With HSE06+D3, we obtain for HgF (I4/mmm) (under an applied pressure of 8 GPa) a calculated smallest direct gap of 3.565 eV.